{"compound": "orthorhombic ordered Hf0.5Zr0.25Ti0.25O2", "space_group": "Cmm2", "system": "+2.4% (001) biaxial strain", "method": "CHGNet 0.3.0 (machine-learned potential)", "energy difference ΔE with respect to the unstrained lattice [meV/atom]": 14.31, "average in-plane stress (tensile positive) [GPa]": 7.591}